Calculated properties

Formula & System & Functional & Remark & log10 k$_{des}$(200 °C) in s⁻¹ & log10 k$_{des}$(300 °C) in s⁻¹ & log10 k$_{des}$(400 °C) in s⁻¹ \\
\hline
HF adsorbate on Cu(111) & - & detailed balance with unit sticking on r2SCAN+rVV10//rev-vdW-DF2 & the same calculation in rev-vdW-DF2 missed its lab check on binding energies & 11.4 & 11.6 & 11.8 \\
AlH2(CH3CH(CH3)O) adsorbed on Al-terminated γ-TiAl(110) & - & detailed balance with unit sticking on optB88-vdW//rev-vdW-DF2 & the same calculation in rev-vdW-DF2 missed its lab check on binding energies; some starts fell apart, so it may be short-lived & -6.3 & -2.0 & 0.9 \\
Si-terminated PtSi(011) slab (axes b < a < c) carrying adsorbed SiH$_3$CH$_3$ & - & detailed balance with unit sticking on rev-vdW-DF2 & this method missed its lab check on binding energies & 12.0 & 12.4 & 12.6 \\
HCN/CoAl(110) with mixed Al/Co termination & - & detailed balance with unit sticking on rev-vdW-DF2 & this method missed its lab check on binding energies & -6.8 & -2.6 & 0.3 \\
C$_2$H$_4$/CoSi$_2$(110) with mixed Co/Si termination & - & detailed balance with unit sticking on rev-vdW-DF2 & this method missed its lab check on binding energies & 2.6 & 5.1 & 6.8 \\
MoF4 adsorbed on Si-terminated Mo3Si(110) & - & detailed balance with unit sticking on rev-vdW-DF2 & this method missed its lab check on binding energies; a bond is so stretched that an adsorbate may be little more than its pieces & -16.4 & -10.3 & -6.0 \\
MoO$_2$Cl on Si-terminated Mo$_5$Si$_3$(110) & - & detailed balance with unit sticking on RPBE//rev-vdW-DF2 & the same calculation in rev-vdW-DF2 missed its lab check on binding energies & -5.9 & -1.5 & 1.6 \\
SiF3N(CH3)2 adsorbed on Ni/Si-terminated NiSi(111) & - & detailed balance with unit sticking on rev-vdW-DF2 & this method missed its lab check on binding energies & 11.8 & 12.8 & 13.5 \\
HiPr-amd adsorbed on Al-terminated θ-CuAl2(001) & HiPr-amd: N,N'-diisopropylacetamidine & detailed balance with unit sticking on r2SCAN+rVV10//rev-vdW-DF2 & the same calculation in rev-vdW-DF2 missed its lab check on binding energies & 0.0 & 3.7 & 6.2 \\
SiF$_2$ adsorbate on Ir(211) & - & detailed balance with unit sticking on RPBE//rev-vdW-DF2 & the same calculation in rev-vdW-DF2 missed its lab check on binding energies & -12.8 & -7.6 & -4.1 \\
SiBr$_2$I$_2$/TiSi(210) adsorption system (Si-terminated surface, crystal axes chosen so that b < c < a) & - & detailed balance with unit sticking on RPBE//rev-vdW-DF2 & the same calculation in rev-vdW-DF2 missed its lab check on binding energies; an adsorbate has partly split; some starts fell apart, so it may be short-lived & 11.5 & 12.4 & 13.0 \\
SiCl3N(C(CH3)(NCH(CH3)2))(CH(CH3)2) adsorbed on Co/Si-terminated CoSi(100) & - & detailed balance with unit sticking on r2SCAN+rVV10//rev-vdW-DF2 & the same calculation in rev-vdW-DF2 missed its lab check on binding energies; a lower, chelated state may have been missed; the slab's lower magnetic state isn't used & 6.9 & 8.9 & 10.3 \\
CH$_3$NH$_2$ adsorbate on Mo(110) & - & detailed balance with unit sticking on RPBE//rev-vdW-DF2 & the same calculation in rev-vdW-DF2 missed its lab check on binding energies & 10.3 & 11.3 & 11.9 \\
O$_2$ adsorbate on Co(0001) & - & detailed balance with unit sticking on r2SCAN+rVV10//rev-vdW-DF2 & the same calculation in rev-vdW-DF2 missed its lab check on binding energies; its magnetic state may differ from rev-vdW-DF2's; some starts fell apart, so it may be short-lived & 7.2 & 8.7 & 9.7 \\
AlCpI2 adsorbed on Al/Ir-terminated IrAl(110) & - & detailed balance with unit sticking on optB88-vdW//rev-vdW-DF2 & the same calculation in rev-vdW-DF2 missed its lab check on binding energies; some starts fell apart, so it may be short-lived & -16.3 & -10.0 & -5.6 \\
PF$_3$ adsorbate on Rh(111) & - & detailed balance with unit sticking on RPBE//rev-vdW-DF2 & the same calculation in rev-vdW-DF2 missed its lab check on binding energies & 4.7 & 6.8 & 8.1 \\
NH$_3$/HfSi(210) adsorption system (Si-terminated surface, crystal axes chosen so that b < c < a) & - & detailed balance with unit sticking on RPBE//rev-vdW-DF2 & the same calculation in rev-vdW-DF2 missed its lab check on binding energies & 6.7 & 8.1 & 9.1 \\
SiF$_3$N(CH$_3$)$_2$ adsorbed on Ni-terminated δ-Ni$_2$Si(100) (axes b < a < c) & - & detailed balance with unit sticking on rev-vdW-DF2 & this method missed its lab check on binding energies & 7.2 & 9.0 & 10.3 \\
TiF$_3$/TiN(100) with mixed N/Ti termination & - & detailed balance with unit sticking on r2SCAN+rVV10//rev-vdW-DF2 & the same calculation in rev-vdW-DF2 missed its lab check on binding energies & -12.4 & -7.1 & -3.4 \\
HI adsorbed on CsCl-type RuSi(110) with Ru/Si termination & - & detailed balance with unit sticking on rev-vdW-DF2 & this method missed its lab check on binding energies & 9.2 & 10.1 & 10.7 \\
CH$_3$CH(CH$_3$)CH$_3$/NiAl(110) with mixed Al/Ni termination & - & detailed balance with unit sticking on optB88-vdW//rev-vdW-DF2 & the same calculation in rev-vdW-DF2 missed its lab check on binding energies & 10.8 & 11.5 & 12.0 \\
Ir(CH2CHCH2)3 adsorbed on Si-terminated IrSi(011) (axes b < a < c) & - & detailed balance with unit sticking on r2SCAN+rVV10//rev-vdW-DF2 & the same calculation in rev-vdW-DF2 missed its lab check on binding energies & -8.4 & -3.7 & -0.4 \\
SiI4 adsorbed on Si-terminated tetragonal MoSi2(112) & - & detailed balance with unit sticking on RPBE//rev-vdW-DF2 & the same calculation in rev-vdW-DF2 missed its lab check on binding energies; an adsorbate has partly split; some starts fell apart, so it may be short-lived & 8.5 & 9.7 & 10.6 \\
C$_2$H$_4$ on the Si/Ti-terminated C54 TiSi$_2$(131) surface (a < b < c setting) & - & detailed balance with unit sticking on rev-vdW-DF2 & this method missed its lab check on binding energies & 3.5 & 5.9 & 7.6 \\
CH3NCH2 adsorbed on Al-terminated Al3Ta(110) & - & detailed balance with unit sticking on RPBE//rev-vdW-DF2 & the same calculation in rev-vdW-DF2 missed its lab check on binding energies & 11.6 & 12.7 & 13.4 \\
C$_2$H$_4$ adsorbate on Ru(10$\bar{1}$5) & - & detailed balance with unit sticking on r2SCAN+rVV10//rev-vdW-DF2 & the same calculation in rev-vdW-DF2 missed its lab check on binding energies & -4.8 & -1.2 & 1.4 \\
WCl$_6$ adsorbate on W(110) & - & detailed balance with unit sticking on optB88-vdW//rev-vdW-DF2 & the same calculation in rev-vdW-DF2 missed its lab check on binding energies; some starts fell apart, so it may be short-lived & -17.4 & -11.7 & -7.7 \\
I2 adsorbed on Si-terminated NbSi2(10-12) & - & detailed balance with unit sticking on rev-vdW-DF2 & this method missed its lab check on binding energies; some starts fell apart, so it may be short-lived & 8.0 & 9.2 & 10.0 \\
CO adsorbed on the N-terminated (10$\bar{1}$1) surface of ε-TaN & - & detailed balance with unit sticking on r2SCAN+rVV10//rev-vdW-DF2 & the same calculation in rev-vdW-DF2 missed its lab check on binding energies & -5.5 & -1.6 & 1.1 \\
AlCl₃/Al₃Sc(111) with mixed Al/Sc termination & - & detailed balance with unit sticking on rev-vdW-DF2 & this method missed its lab check on binding energies & -2.6 & 0.6 & 2.8 \\
AlH$_3$/RhAl(110) with mixed Al/Rh termination & - & detailed balance with unit sticking on r2SCAN+rVV10//rev-vdW-DF2 & the same calculation in rev-vdW-DF2 missed its lab check on binding energies & -23.3 & -16.6 & -11.9 \\
MoI3 adsorbed on Mo/N-terminated β-Mo2N(001) & - & detailed balance with unit sticking on rev-vdW-DF2 & this method missed its lab check on binding energies; some starts fell apart, so it may be short-lived & -41.8 & -31.4 & -24.1 \\